DFT results

With PBEsol, we obtain for Ga₃AlN₄ [P3m1] (+1.2% (101̄0) biaxial strain) a V/N of 11.3 Å3/atom. Calculations on HfNb₃S₄O₄ [Cmmm] with LDA yield an E_form of -2.22 eV per atom. With PET-MAD-S 1.6+D3(BJ) (machine-learned potential), we obtain for rubidium tin tribromide [Pm3̄m] (+1% (111) biaxial strain) a V/N of 38.5 Å3/atom. Calculations on a sheet of AgP2BiSe6 with PW91 (remark: doubtful) yield a conduction band minimum below the vacuum level of 4.35 eV. Calculations on 1H-CaAlSi [P-6m2] (+1.5% biaxial strain in the (0001) plane, other dimensions held) with PBE yield a D(E) averaged from about 0.2 eV below to about 0.2 eV above EF of 0.351 states/eV per atom, an average vF of 6.546 10⁵ m/s, an energy relative to the unstrained structure of 6.108 meV/atom and a mean biaxial stress (tension positive) of 2.865 GPa. Calculations on Ba₃Hg₃As₂P [P6̄] with PET-OMat-S (machine-learned potential) yield an E_form of -0.65 eV per atom. With LDA, we obtain for Ti₃NiSi₄ [Pm] (+1.5% axial strain in the [010] direction) a D(E) averaged from about 0.2 eV below to about 0.2 eV above EF of 0.485 states/eV per atom, an energy relative to the unstrained structure of 0.560 meV/atom and a σ_uniaxial (tensile > 0) of 0.851 GPa. Calculations on ZrNbTi₂O₈ [C222] ((010) biaxial strain, ε∥ = +2.4%, ε⊥ = 0) with MACE-MPA-0 (machine-learned potential) yield an energy relative to the unstrained structure of 15.52 meV/atom and a mean biaxial stress (tension positive) of 7.388 GPa.